Calculated properties

reaction Ru(cyclo[C(CHCH3)CHCHCHCH])* → Ru* + cyclo[C(CHCH3)CHCHCHCH]* on Al-terminated RuAl(100) precovered with 7.4 Al per nm², 1.07 nm² cell by r2SCAN+rVV10//rev-vdW-DF2 (remark: this method puts whole depositions too far uphill; an adsorbed state may be short-lived) → ΔE_rxn (species adsorbed separately) 1.27 eV
Mg2 Pb1 [Pnma, No. 62], r2SCAN structure, axes b < a < c by r²SCAN → Sharvin conductance per unit area through the (001) plane 0.215 ×10¹⁵ S/m², Sharvin conductance per unit area through the (100) plane 0.252 ×10¹⁵ S/m², Sharvin conductance per unit area through the (010) plane 0.269 ×10¹⁵ S/m², Sharvin conductance per unit area through the (110) plane 0.278 ×10¹⁵ S/m², Sharvin conductance per unit area through the (101) plane 0.244 ×10¹⁵ S/m², Sharvin conductance per unit area through the (011) plane 0.269 ×10¹⁵ S/m²
surface reaction MoOCl4(ads) + B(ads) → MoOCl3(ads) + BCl(ads) on Mo(110) bearing 23.2 preadsorbed B per nm², 1.12 nm² cell by rev-vdW-DF2 (remark: this method puts whole depositions too far uphill; an adsorbed state may be short-lived) → ΔE_rxn (species adsorbed separately) -1.76 eV
surface-hydroxylated α-Al2O3(0001) with bridge-bonded OH at an areal density of 15.3 nm⁻², band of the O-H stretch of OH bonded to two Al (the higher in wavenumber of 2 such; one mode per cell) at the reacting site before the step O-H* + SiH3(NSi2H6) → O-SiH3* + disilazane, 1.4 nm² cell by r2SCAN+rVV10 → bond length averaged over the stretching bonds 0.957 Å, longitudinal interatomic force constant (Cartesian IFC) of the bond 51.1 eV/Å²
gaseous NbO(OH), name: hydroxooxoniobium by binary-encounter-Bethe (BEB) theory on Hartree-Fock orbitals with an ωB97M-V threshold (remark: not checked against measurements; Hartree-Fock's electronic state may differ from DFT's) → electron-impact TICS at 50 eV 7.23 Å², electron-impact TICS at 70 eV 7.77 Å², electron-impact TICS at 100 eV 7.75 Å², electron-impact TICS at 200 eV 6.45 Å², electron-impact TICS at 500 eV 3.95 Å², electron-impact TICS at 1000 eV 2.44 Å²
SiGe (F-43m) with Bi on 1.56% of the Si sites (3.7×10²⁰ cm⁻³), ordered alloy, periodic array of neutral dopants, at the undoped r2SCAN lattice, no spin-orbit coupling by r²SCAN (remark: not checked against measurements) → number of delocalised electrons contributed per dopant 1
bare tungsten(110), reaction Hf(NMe2)4 → C8H23HfN4* + H* (by C-H scission; Hf(NMe2)4 = tetrakis(dimethylamido)hafnium) at a full inhibitor layer of N,N-dimethylaniline (bound by PhNMe2 → C8H10N* + ½ H2; 2.0 per nm²), 1.48 nm² cell, gas at 10 Pa by transition-state theory on optB88-vdW//r2SCAN+rVV10 (remark: not checked against measurements; with estimated vibrations) → Ea(from adsorbed state, 250 °C) in the Arrhenius rate law 1.30 eV, log10(k/s⁻¹) from the adsorbed state at 250 °C -4.0, base-10 logarithm of the reverse rate coefficient in s⁻¹ at 250 °C 5.4, log10 γ (γ = reaction probability per collision) at 250 °C -14.1
reaction of the OH⁻ ion with SiH2(GeH3)-H (a cluster model of SiGe) in water that breaks the Si-H bond, 3 further explicit waters, etchant at 1 mol/L, an alternative to the lowest path found, associative path by ωB97M-V/SMD//B3LYP-D4 (remark: this method missed its lab check) → Gibbs energy of activation at 25 °C taken as the largest increase from the reactants or any preceding minimum 81.8 kJ/mol
the reaction cyclo[CCCHCHCH]* → CCHCHCHC* on Si-terminated Mo3Si(110) by rev-vdW-DF2 → TS bond distance of the cleaving C–C bond 2.14 Å, ν‡ (magnitude of the imaginary frequency, fixed slab) 311 cm^-1, net charge on the adsorbate at the saddle point (Bader partitioning) -1.73 e, ZPE difference between transition state and initial state -0.08 eV
Os2Al3 [I4/mmm] by TASK (remark: not checked against measurements) → combined area of the spin-up and spin-down Fermi surfaces 18.8 Å⁻², vF (Fermi-surface average) 6.80 ×10⁵ m/s, density of states at the Fermi level 0.268 states/(eV atom)
first transition state in the aqueous oxidation of the Si-C bond of Si(OSiH3)3-CH3 (a cluster model of a low-k organosilicate) by H2SO5, 3 further explicit waters, etchant at 1 mol/L, its parts already together, multistep oxidation; at this point: Si-O forms and 2 H transfers by B3LYP-D4/C-PCM → length of the Si–C bond to the leaving group 1.842 Å, absolute value of the imaginary frequency 230 cm^-1, bond-forming Si–O distance 2.205 Å, angle between the incoming and leaving groups at the reaction center 83 deg
B6 Nb5 [Cmmm, No. 65], r2SCAN structure, axes a < c < b by r2SCAN + Boltzmann transport with a constant relaxation time (remark: this method missed its lab check on Hall coefficients for a constant mean free path) → ordinary Hall coefficient R0 at 295 K in a weak field parallel to a (negative for electron-like carriers) -6.17 ×10⁻¹⁰ m³/C, ordinary Hall coefficient R0 at 295 K in a weak field parallel to b (negative for electron-like carriers) -2.52 ×10⁻¹⁰ m³/C, low-field ordinary RH (295 K, H ∥ c) -1.08 ×10⁻¹⁰ m³/C, ordinary Hall effect (OHE) coefficient averaged over orientations at 295 K (weak field, negative for electrons) -3.26 ×10⁻¹⁰ m³/C
2,2,6,6-tetramethyl-3,5-heptanedione (enol) adsorbed on amorphous SiO2 with 4.1 Si-CH3 per nm², coverage 0.34 per nm², intact by r2SCAN+rVV10 (remark: not checked against measurements; one small patch, and a learned potential made the glass; at best metastable, as a reacted form is lower in r2SCAN+rVV10) → ΔE_ads (negative means binding) -0.71 eV
sinoite (Si2N2O), interstitial H (H_i), charge -1 by r²SCAN → Q_Si (Bader, single atom at r = 4.4 Å from the defect centre) 3.11 e, Q_Si (Bader, single atom at r = 4.8 Å from the defect centre) 3.12 e
N dangling bond (backed by three Si) near the interface of Si3N4 on Si(111), 5.1 Å into the amorphous Si3N4 from interface 1 by HSE (remark: one site in one model; shallow levels aren't counted) → Fermi-level-independent charge state within the band gap of Si -1 e
gas-phase dissociation Hthd → (CH3)2CC(OH)CHC(O)C(CH3)3 + CH3, parent molecule: 2,2,6,6-tetramethyl-3,5-heptanedione (enol) by ωB97M-V//ωB97X-D3(BJ) (remark: not checked against measurements) → bond dissociation energy (BDE) at 0 K 3.16 eV